Simulation summary

Q: What does r2SCAN on r2SCAN+rVV10 geometries give for an N atom (bonded to 2 C and Zr; N-C 1.45 Å, N-Zr 2.11 Å) of intact adsorbed ZrCp(NMe2)3 on p(2×2)-O/Ir(111) (0.25 ML, fcc hollow) (adsorption density 0.98 nm⁻²)?
A: The ground-state q_Bader(N) is -1.26 e.

Task: estimate the HSE06-D3//r2SCAN+rVV10 result for imidazole adsorbed on bare Cu2O(111) (adsorbed without dissociation, 0.81/nm²).
Answer: ΔE_ads (negative means binding) -2.03 eV

Q: What does scalar-relativistic r2SCAN give for an isolated Zr⁰–Ru⁰ atom pair (head-on impact, CM-frame energies, lowest electronic state obtained) (remark: not checked against measurements)?
A: The minimum interatomic separation R_min in a collision at 1000 eV is 0.670 Å and the minimum interatomic separation R_min in a collision at 3000 eV is 0.4753 Å.

Task: estimate the RPBE ΔSCF on r2SCAN+rVV10 geometries result for a C atom (bonded to 3 H and C) of intact adsorbed HNEtMe on clean NiSi(010) slab (Miller indices referred to the Pnma cell with b shortest) (adsorption density 0.89 nm⁻²) (remark: not checked against measurements; the thin slab distorts; the surface is metastable, as it has a lower form; the hole is probably overscreened in this small cell).
Answer: core-level C 1s binding-energy shift (relative to C bonded to 3 H and C in gaseous HNEtMe, after adding the adsorbate-free surface's work function) -0.15 eV

Q: What does PBEsol ΔSCF on r2SCAN+rVV10 geometries give for a surface O atom (bonded to Si; accepting an H bond from N, accepting an H bond from O; 0.1 Å below the adsorbate-free surface's top heavy atom) beside reacted Sn(NMe2)4 (turned into C8H26N4Sn (with H2 from the slab, on O)) on alpha-quartz SiO2(0001) bearing 9.7 geminal silanol groups per square nanometer (adsorption density 0.70 nm⁻²) (remark: its lab check passed, but had no case like this; other products may be lower)?
A: The O 1s binding energy (referenced to the vacuum level of the adsorbate-free surface, calibrated to one measured line) is 535.72 eV and the O 1s binding energy shift relative to the substrate peak is -2.26 eV.

Task: estimate the PBEsol + Kubo-Greenwood result for atomic site-swapping disorder in hexagonal Al5W in P6322 (long-range order parameter S = 0.74, with 1 fully ordered and 0 fully disordered, static lattice, directionally averaged) (remark: not checked against measurements).
Answer: residual (zero-temperature) resistivity 175 μΩ-cm

Q: What does B3LYP-D4/C-PCM give for HF-induced Si–C bond scission in Si(OH)F2–CH3 (low-k OSG cluster model) in water (3 extra explicit H2O, [etchant] = 1 M, associative pathway) (remark: this method missed its lab check)?
A: The ΔG at 25 °C from the lower to the upper of the two points defining the ωB97M-V barrier is 160.7 kJ mol⁻¹.

Q: What does RPBE//rev-vdW-DF2 give for the rearrangement of adsorbed Ta(NH)I2 to adsorbed Ta(HI)NI on the N-terminated (10-11) surface of ε-TaN?
A: The energy barrier for the surface reaction from the adsorbed initial state is 2.60 eV.

Q: What does HSE06 on r2SCAN geometries give for an O atom (bonded to 2 In and 1 Ga; 3.26 Å from the defect) at interstitial H (charge -1; as a hydroxyl; nearest metals In at 2.4 Å, Zn at 2.6 Å, In at 2.8 Å, In at 2.8 Å and In at 3.1 Å) in In-Ga-Zn oxide (amorphous, 4:1:1 metal atomic ratio) (remark: such values missed their lab check; a learned potential made the glass; metals trap two of the electrons, and in HSE06 such forms are almost never as stable as charge +1; includes a lasting rearrangement of the glass; the sign means little, as η is near 1)?
A: The C_Q(¹⁷O) is 5.13 MHz.

Task: estimate the PW6B95-D3(BJ)//ωB97X-D3(BJ) result for the gas-phase metathesis [CoCl2(tmeda)] + AlH3 → [CoHCl(tmeda)] + AlH2Cl (tmeda: tetramethylethylenediamine) (remark: not checked against measurements).
Answer: enthalpy of reaction at 298 K 21.4 kJ mol⁻¹

Task: estimate the rev-vdW-DF2 + harmonic transition-state theory result for F diffusion into the Si-terminated CoSi2(111) surface (most weakly bound atom of a 10.1 atoms/nm² F adlayer (5 per cell), the rest remaining adsorbed, from its most stable subsurface site within 2.58 Å of the surface to its most stable site at a depth of 2.58–5.16 Å) (remark: not checked against measurements; the thin clean slab is slightly more stable with its upper planes slid; a whole plane shifted sideways, so it may depend on the slab's size; metastable, as a structure with a displaced host atom lies lower).
Answer: log₁₀(k/s⁻¹) at 200 °C 7.4, log₁₀(k/s⁻¹) at 300 °C 8.4 and log₁₀(k/s⁻¹) at 400 °C 9.0

Task: estimate the PBEsol result for C-site Cl in 4H-SiC in P63mc (4H polytype, +3 charge state at the carbon h site) (remark: from a small supercell, whose images affect the defect strongly).
Answer: d(Cl–Si) for the 3 closest Si atoms 2.26 Å, Cl–Si bond-stretching stiffness for each of the 3 Si atoms closest to Cl 3.3 eV/Å², Cl–Si distance (4th nearest Si atom) 2.30 Å and bond-stretching force constant k between Cl and its 4th closest Si atom 2.7 eV/Å²

Task: estimate the ωB97M-V/SMD//B3LYP-D4 result for the aqueous cleavage of the Si-Ge bond of Si(OSiH3)3-GeH3 (a cluster model of SiGe under its native oxide) by HF2⁻ (3 further explicit waters, etchant at 1 mol/L, associative path) (remark: this method missed its lab check).
Answer: ΔG of the product complex vs. separated reactants (25 °C) -100.0 kJ mol⁻¹

Q: What does HSE06 give for an oxygen divacancy in monoclinic HfO2 in P21/c (charge -1, spin 1/2, on the O site with 4 Hf at a mean 2.20 Å and the O site with 4 Hf at a mean 2.20 Å, about Ci symmetry, nucleus: Hf with 7 O at 2.02 to 2.25 Å, 3.91 Å from the atom with the most spin, mean of 2 alike) (remark: hardly checked against measurements for such a metal; the orbital term is left out, and may be large; the isotropic part lacks core polarization)?
A: The ¹⁷⁷Hf isotropic hyperfine parameter a_iso is 3.81 MHz and the axial hyperfine constant b of hafnium-177 with A∥ = a + 2b is 0.14 MHz.

Q: What does ωB97M-V/C-PCM//B3LYP-D4 give for the aqueous cleavage of the Si-O bond of SiF3-OSi(OSiH3)3 (a cluster model of SiO2) by HF (3 further explicit waters, etchant at 1 mol/L, associative path) (remark: this method missed its lab check)?
A: The TS4 free energy referenced to the infinitely separated reactants (Si–O bond rupture and H transfer, 25 °C) is 33.7 kJ mol⁻¹ and the ΔG of the product complex vs. separated reactants (25 °C) is 18.6 kJ mol⁻¹.

Q: What does r2SCAN give for an O atom (bonded to 1 In and 2 Zn; 2.93 Å from the defect) at interstitial H (charge -1; as H on metal; nearest metals Zn at 1.7 Å, Zn at 1.8 Å, Zn at 3.5 Å, Ga at 3.6 Å and In at 3.7 Å) in low-density a-InGaZnO4 (ρ = 5.24 g/cm³) (remark: not checked against measurements; a learned potential made the glass; usually not the lowest form at this charge; includes a lasting rearrangement of the glass; without the cell's charged background, about 0.2 eV higher per unit of positive charge; with the core hole its sign may differ)?
A: The initial-state O 1s binding energy relative to the average for oxygen in the defect-free film is -0.39 eV and the ΔE_B(O 1s, initial state) with respect to the same site in the defect-free cell is -0.36 eV.